First-principles data

Crystal; Space group; Functional; Result
NaCo(CO3)2; #148; r2SCAN+U; "modulus of the cobalt nuclear quadrupole coupling e²Qq/h 10.4 MHz; maximum cobalt nuclear quadrupole resonance (NQR) frequency 2.23 MHz; Vzz at the C nucleus 2.94 ×10²¹ V/m²; electric field gradient asymmetry η at the carbon nucleus 0.00; Vzz at the O nucleus 12.7 ×10²¹ V/m²; electric field gradient asymmetry η at the oxygen nucleus 0.88"
strontium gallium silicide SrGaSi; #47; DFT-r2SCAN; "real part ε1 of the complex permittivity for 633 nm light 8.3; absorptive part ε2 of the complex permittivity for 633 nm light 7.7"
Cs4PCl; #166; r2SCAN+rVV10; "me* in the ab plane 0.33 m₀; c-axis electron effective mass 0.20 m₀"
indium tin antimonide InSnSb; #160; r2SCAN+rVV10; "PDOS(EF) of indium 5s orbitals per eV per atom of In 0.085; PDOS(EF) of indium 5p orbitals per eV per atom of In 0.40; PDOS(EF) of tin 5s orbitals per eV per atom of Sn 0.077; PDOS(EF) of tin 5p orbitals per eV per atom of Sn 0.35; PDOS(EF) of antimony 5s orbitals per eV per atom of Sb 0.061; PDOS(EF) of antimony 5p orbitals per eV per atom of Sb 0.20"